Computed values

HSE06 gives a self-trapped hole center in a-InGaZnO4 (peroxide configuration, q = +2) (on atoms at most a few Å from an O site at the VB maximum, starting bond distances to Ga/Zn/Zn = 1.79/1.90/2.05 Å, EC − EF = 0, ref. perfect film) (remark: a learned potential made the glass; not checked against measurements, and a related check on crystals missed; one site in one model) a formation energy (charge +2) of 3.20 eV. B2GP-PLYP-D3(BJ)//ωB97X-D3(BJ) gives the reaction C3F6(g) → CF2CFCF2(g) + F(g) (parent molecule: hexafluoropropene) (remark: not checked against measurements) a bond dissociation energy at 0 K of 5.00 eV. transition-state theory on rev-vdW-DF2//r2SCAN+rVV10 gives Mo(CO)6 adsorbed on a full inhibitor layer of butylphosphonic acid (bound by BuPO3H2 + OH* → PC4H10O3* + H2O; 5.4 per nm²) on non-crystalline Al2O3 with 7.2 surface OH groups per square nanometer (surface cell area 1.11 nm², p = 10 Pa) (remark: not checked against measurements; one patch of a glass that a learned potential made; the reference layer relaxed to a lower form; the slab has a lower form; with estimated vibrations) a log10 of the equilibrium fractional coverage by the intact molecule, ignoring reactions (250 °C) of -9.5. r2SCAN+rVV10 gives isolated In atom on defective free-standing ML 1H-WSe2 (one V_Se, upper Se sublayer) (adsorbed from above, 80-atom sheet supercell) a highest filled level relative to the vacuum (on the atom's side) of -4.69 eV and a lowest empty level relative to the vacuum (on the atom's side) of -4.11 eV.